a 4-atom Re cluster on Ag(111), lowest form found, unreacted with the surface by r2SCAN+rVV10 (remark: this method missed its lab check) → −E_form per atom of the adsorbed cluster, relative to isolated adatoms (positive = stable) 2.51 eV, binding energy of one atom to the rest of the adsorbed cluster, relative to an isolated adatom (positive if bound) 3.80 eV, E_form per atom (vs. bulk metal) 3.23 eV, average energy per atom needed to remove all atoms of the cluster from the surface to vacuum as free atoms 4.73 eV, fragmentation energy into adsorbed clusters of 2 and 2 atoms 4.70 eV
a 3-atom Co cluster on Ge(100)-(2×1), with one H on each dimer atom, lowest form found, including any reaction with the surface by GGA-PBEsol (remark: the same calculation in r2SCAN+rVV10 missed its lab check; an atom lies within the surface; includes the cost of raising sunken adatoms to the surface; it reacts with the surface, and a lower structure may well be missing) → −E_form per atom of the adsorbed cluster, relative to isolated adatoms (positive = stable) 0.61 eV
Sb_6 supported on the 0.5 ML (2×1) phase of O chemisorbed in the threefold hollows of W(110), lowest-lying isomer found, unreacted with the support by GGA-PBEsol (remark: the same calculation in r2SCAN+rVV10 missed its lab check; the flat form isn't level) → −E_form per atom of the adsorbed cluster, relative to isolated adatoms (positive = stable) -0.26 eV, binding energy of one atom to the rest of the adsorbed cluster, relative to an isolated adatom (positive if bound) -0.03 eV, average energy per atom needed to remove all atoms of the cluster from the surface to vacuum as free atoms 3.44 eV, fragmentation energy into adsorbed clusters of 3 and 3 atoms -1.38 eV
Re_3 cluster on monolayer MoSe2, lowest-lying isomer found, unreacted with the support by GGA-PBEsol (remark: the same calculation in r2SCAN+rVV10 missed its lab check; rests on an intact structure that is metastable against reacting with the surface) → −E_form per atom of the adsorbed cluster, relative to isolated adatoms (positive = stable) 2.51 eV, binding energy of one atom to the rest of the adsorbed cluster, relative to an isolated adatom (positive if bound) 4.25 eV, E_form per atom (vs. bulk metal) 4.34 eV, average energy per atom needed to remove all atoms of the cluster from the surface to vacuum as free atoms 4.45 eV
a 5-atom Zn cluster on monolayer MoTe2, lowest form found, unreacted with the surface by rev-vdW-DF2 (remark: the same calculation in r2SCAN+rVV10 missed its lab check) → −E_form per atom of the adsorbed cluster, relative to isolated adatoms (positive = stable) 0.18 eV, binding energy of one atom to the rest of the adsorbed cluster, relative to an isolated adatom (positive if bound) 0.31 eV, E_form per atom (vs. bulk metal) 0.77 eV, average energy per atom needed to remove all atoms of the cluster from the surface to vacuum as free atoms 0.34 eV, fragmentation energy into adsorbed clusters of 3 and 2 atoms 0.37 eV
cluster of 4 tungsten atoms on the otherwise adsorbate-free (110) face of rutile TiO2, lowest-lying isomer found, unreacted with the support by r2SCAN+rVV10 (remark: this method missed its lab check; rests on an intact structure that is metastable against reacting with the surface; depends on the slab's thickness) → −E_form per atom of the adsorbed cluster, relative to isolated adatoms (positive = stable) 1.61 eV, binding energy of one atom to the rest of the adsorbed cluster, relative to an isolated adatom (positive if bound) 2.97 eV, fragmentation energy into adsorbed clusters of 2 and 2 atoms 3.08 eV
cluster of 6 Fe atoms on a 1L h-BN sheet, lowest-lying isomer found, unreacted with the support by HSE06+D3(BJ)//r2SCAN+rVV10 (remark: the same calculation in r2SCAN+rVV10 missed its lab check) → −E_form per atom of the adsorbed cluster, relative to isolated adatoms (positive = stable) 1.54 eV, average energy per atom needed to remove all atoms of the cluster from the surface to vacuum as free atoms 1.58 eV, fragmentation energy into adsorbed clusters of 4 and 2 atoms 3.39 eV
6-atom Fe nanocluster on adsorbate-free beta-Si3N4(0001), lowest-lying isomer found, unreacted with the support by r2SCAN+rVV10 (remark: this method missed its lab check; its magnetic state differs between methods; the surface is metastable, as it has a lower form; the flat form isn't level) → −E_form per atom of the adsorbed cluster, relative to isolated adatoms (positive = stable) -0.37 eV, E_form per atom (vs. bulk metal) 0.42 eV, average energy per atom needed to remove all atoms of the cluster from the surface to vacuum as free atoms 4.46 eV, fragmentation energy into adsorbed clusters of 4 and 2 atoms -0.99 eV, fragmentation energy into adsorbed clusters of 3 and 3 atoms -1.37 eV
Mn_5 supported on non-terminated Si(100) with a p(2×2) buckled-dimer structure, lowest-lying isomer found, unreacted with the support by rev-vdW-DF2 (remark: the same calculation in r2SCAN+rVV10 missed its lab check; an atom lies within the surface; the intact adatom is only metastable; the flat form isn't level) → −E_form per atom of the adsorbed cluster, relative to isolated adatoms (positive = stable) 0.28 eV, binding energy of one atom to the rest of the adsorbed cluster, relative to an isolated adatom (positive if bound) 0.28 eV
2-atom Rh cluster on the bare InP(110) surface, most stable structure found, including reactions with the surface by GGA-PBEsol (remark: the same calculation in r2SCAN+rVV10 missed its lab check; an atom lies within the surface; it reacts with the surface, and a lower structure may well be missing) → −E_form per atom of the adsorbed cluster, relative to isolated adatoms (positive = stable) 0.62 eV
Mg_3 supported on the 0.5 ML (2×1) phase of O chemisorbed in the threefold hollows of Mo(110), most stable structure found, including reactions with the surface by GGA-PBEsol (remark: the same calculation in r2SCAN+rVV10 missed its lab check; it reacts with the surface, and a lower structure may well be missing) → −E_form per atom of the adsorbed cluster, relative to isolated adatoms (positive = stable) 0.21 eV, E_form per atom (vs. bulk metal) -0.45 eV, average energy per atom needed to remove all atoms of the cluster from the surface to vacuum as free atoms 2.17 eV
Ni_5 cluster on bare TaN(100) with a distorted cubic structure of the substrate, lowest-lying isomer found, unreacted with the support by r2SCAN+rVV10 (remark: this method missed its lab check; the slab's magnetism may be an artefact; a soft, vacancy-free slab, unlike the real crystal) → −E_form per atom of the adsorbed cluster, relative to isolated adatoms (positive = stable) 0.56 eV, binding energy of one atom to the rest of the adsorbed cluster, relative to an isolated adatom (positive if bound) 0.83 eV
6-atom In cluster on the bare GaAs(110) surface, lowest-lying isomer found, unreacted with the support by GGA-PBEsol (remark: the same calculation in r2SCAN+rVV10 missed its lab check; the flat form isn't level) → −E_form per atom of the adsorbed cluster, relative to isolated adatoms (positive = stable) 0.42 eV, average energy per atom needed to remove all atoms of the cluster from the surface to vacuum as free atoms 2.49 eV, fragmentation energy into adsorbed clusters of 4 and 2 atoms 0.84 eV, fragmentation energy into adsorbed clusters of 3 and 3 atoms 0.90 eV
Au2 adsorbed on single-layer 1T-SnS2, lowest-lying isomer found, unreacted with the support by GGA-PBEsol (remark: the same calculation in r2SCAN+rVV10 missed its lab check; rests on an intact structure that is metastable against reacting with the surface) → −E_form per atom of the adsorbed cluster, relative to isolated adatoms (positive = stable) 0.25 eV, binding energy of one atom to the rest of the adsorbed cluster, relative to an isolated adatom (positive if bound) 0.50 eV
supported Mg_2 cluster on hydroxylated α-Al2O3(0001) at a bridging-OH density of 15.3 nm⁻², lowest-lying isomer found, unreacted with the support by HSE06+D3(BJ)//r2SCAN+rVV10 (remark: the same calculation in r2SCAN+rVV10 missed its lab check; the flat form isn't level) → −E_form per atom of the adsorbed cluster, relative to isolated adatoms (positive = stable) -0.02 eV, binding energy of one atom to the rest of the adsorbed cluster, relative to an isolated adatom (positive if bound) -0.03 eV, average energy per atom needed to remove all atoms of the cluster from the surface to vacuum as free atoms 0.57 eV
4-atom Pd cluster on the bare ZrN(100) surface, lowest-lying isomer found, unreacted with the support by r2SCAN+rVV10 (remark: this method missed its lab check; the program warned about an electronic state) → −E_form per atom of the adsorbed cluster, relative to isolated adatoms (positive = stable) 0.42 eV, binding energy of one atom to the rest of the adsorbed cluster, relative to an isolated adatom (positive if bound) 0.78 eV, average energy per atom needed to remove all atoms of the cluster from the surface to vacuum as free atoms 3.89 eV, fragmentation energy into adsorbed clusters of 2 and 2 atoms 0.69 eV
6-atom Ta cluster on the bare GaN(10-10) surface, lowest-lying isomer found, unreacted with the support by rev-vdW-DF2 (remark: the same calculation in r2SCAN+rVV10 missed its lab check; the intact adatom is only metastable; a larger cell may hold a lower, longer shape; rests on an intact structure that is metastable against reacting with the surface; the flat form isn't level) → −E_form per atom of the adsorbed cluster, relative to isolated adatoms (positive = stable) 0.32 eV, binding energy of one atom to the rest of the adsorbed cluster, relative to an isolated adatom (positive if bound) 0.46 eV
Mg6 adsorbed on single-layer 1T-PtSe2, lowest-lying isomer found, unreacted with the support by GGA-PBEsol (remark: the same calculation in r2SCAN+rVV10 missed its lab check; a larger cell may hold a lower, longer shape; rests on an intact structure that is metastable against reacting with the surface) → −E_form per atom of the adsorbed cluster, relative to isolated adatoms (positive = stable) 0.21 eV, binding energy of one atom to the rest of the adsorbed cluster, relative to an isolated adatom (positive if bound) 0.34 eV, E_form per atom (vs. bulk metal) 0.55 eV, average energy per atom needed to remove all atoms of the cluster from the surface to vacuum as free atoms 1.17 eV, fragmentation energy into adsorbed clusters of 4 and 2 atoms 0.70 eV, fragmentation energy into adsorbed clusters of 3 and 3 atoms 0.67 eV
2-atom Nb cluster on the bare TiC(100) surface, lowest-lying isomer found, unreacted with the support by r2SCAN+rVV10 (remark: this method missed its lab check) → −E_form per atom of the adsorbed cluster, relative to isolated adatoms (positive = stable) 0.38 eV, binding energy of one atom to the rest of the adsorbed cluster, relative to an isolated adatom (positive if bound) 0.76 eV, E_form per atom (vs. bulk metal) 1.84 eV, average energy per atom needed to remove all atoms of the cluster from the surface to vacuum as free atoms 4.92 eV
a 6-atom Co cluster on bare CoSi2(111), ending in a Si-Co-Si trilayer, lowest form found, unreacted with the surface by r2SCAN+rVV10 (remark: this method missed its lab check; a larger cell may hold a lower, longer shape; the flat form isn't level) → −E_form per atom of the adsorbed cluster, relative to isolated adatoms (positive = stable) -0.72 eV, binding energy of one atom to the rest of the adsorbed cluster, relative to an isolated adatom (positive if bound) -0.52 eV, average energy per atom needed to remove all atoms of the cluster from the surface to vacuum as free atoms 4.80 eV, fragmentation energy into adsorbed clusters of 4 and 2 atoms -0.61 eV, fragmentation energy into adsorbed clusters of 3 and 3 atoms -0.80 eV
a 5-atom Zn cluster on Ti(0001), lowest form found, unreacted with the surface by RPBE (remark: the same calculation in r2SCAN+rVV10 missed its lab check; a larger cell may hold a lower, longer shape; the slab's magnetism may be an artefact) → −E_form per atom of the adsorbed cluster, relative to isolated adatoms (positive = stable) 0.04 eV, binding energy of one atom to the rest of the adsorbed cluster, relative to an isolated adatom (positive if bound) 0.02 eV, E_form per atom (vs. bulk metal) -0.48 eV, average energy per atom needed to remove all atoms of the cluster from the surface to vacuum as free atoms 1.22 eV, fragmentation energy into adsorbed clusters of 3 and 2 atoms 0.00 eV
4-atom In cluster on hydroxylated monoclinic HfO2(-111), with 2.3 terminal OH and 2.3 bridging OH per nm², lowest-lying isomer found, unreacted with the support by rev-vdW-DF2 (remark: the same calculation in r2SCAN+rVV10 missed its lab check) → −E_form per atom of the adsorbed cluster, relative to isolated adatoms (positive = stable) 0.30 eV, binding energy of one atom to the rest of the adsorbed cluster, relative to an isolated adatom (positive if bound) 0.50 eV, average energy per atom needed to remove all atoms of the cluster from the surface to vacuum as free atoms 1.67 eV, fragmentation energy into adsorbed clusters of 2 and 2 atoms 0.44 eV
4-atom Nb cluster on the bare NiAl(110) surface, lowest-lying isomer found, unreacted with the support by r2SCAN+rVV10 (remark: this method missed its lab check) → −E_form per atom of the adsorbed cluster, relative to isolated adatoms (positive = stable) 1.17 eV, binding energy of one atom to the rest of the adsorbed cluster, relative to an isolated adatom (positive if bound) 1.92 eV, E_form per atom (vs. bulk metal) 1.29 eV, average energy per atom needed to remove all atoms of the cluster from the surface to vacuum as free atoms 5.47 eV, fragmentation energy into adsorbed clusters of 2 and 2 atoms 2.35 eV
2-atom Mg cluster on the bare TaC(100) surface, lowest-lying isomer found, unreacted with the support by r2SCAN+rVV10 (remark: this method missed its lab check) → −E_form per atom of the adsorbed cluster, relative to isolated adatoms (positive = stable) 0.36 eV, binding energy of one atom to the rest of the adsorbed cluster, relative to an isolated adatom (positive if bound) 0.72 eV, E_form per atom (vs. bulk metal) 0.18 eV, average energy per atom needed to remove all atoms of the cluster from the surface to vacuum as free atoms 1.64 eV